First-principles data

With PBE0, we obtain for Cs3KH4S2Se2 [P1] (remark: doubtful: it includes the strain energy of another functional's geometry) an energy of mixing from Cs2H2SSe and K2H2SSe in the P-1 structure of 9.903 meV/atom.